Computed values

- TaCo2Al in P4/mmm, no. 123: LDA average DOS within approximately ±0.2 eV of the Fermi level 0.749 states/eV per atom, average Fermi velocity 3.593 10⁵ m/s